Simulation summary

Crystal, Symmetry, Theory, Remark, Effective mass of electrons [m₀]
ZrSiC2, P3m1, LDA, -, 0.24
TiAg2MgS4, I-42m, r²SCAN+D3(BJ), -, 1.28
Al4In2AsP3Sb2, C2, TPSS, -, 0.13
ZrMgLi2Se4, P2/m, HSE06, -, 0.43
Ga4HgP4S, R3m, LDA, -, 0.09
Au3AgLi4O4, C2/m, r2SCAN, -, 0.61
HgZnSSe, Cc, LDA, -, 0.04
Li3H2F, P-3m1, r²SCAN+D3(BJ)+SOC, -, 0.51
Cu3RbSe2, P-3m1, r2SCAN, -, 0.45
Sr3CaSn2O8, Pm, r2SCAN, -, 0.38
ordered Rb1.5K0.5S, P-4m2, LDA, -, 0.32
Na2RbH2F, I4/mmm, optB88-vdW, doubtful, 0.59